Computed values

formula, space group, system, method, result
Cu5 Sc1, "F-43m, cubic", "Ta_Sc center, substitution level 1/4", HSE12s, electronic DOS in a window of about ±0.4 eV centered on the Fermi energy 0.386 states/eV per atom
β-cobalt aluminide, -, "As_Al center, 25% As doping", LDA, electronic DOS in a window of about ±0.4 eV centered on the Fermi energy 0.650 states/eV per atom; spin polarisation in the vicinity of the Fermi level -0.95 %; net spin magnetic moment per cell 1.649 μB; maximum atom-resolved spin moment 0.431 μB
HfTiInAl, P4mm, -, SG4, electronic DOS in a window of about ±0.4 eV centered on the Fermi energy 0.763 states/eV per atom
C49 zirconium disilicide, -, "Fe_Si center (next to 2 Si and 6 Zr), substitution level 1/36", PBEsol, electronic DOS in a window of about ±0.4 eV centered on the Fermi energy 0.263 states/eV per atom; spin polarisation in the vicinity of the Fermi level -7.01 %; net spin magnetic moment per cell 2.905 μB; maximum atom-resolved spin moment 2.388 μB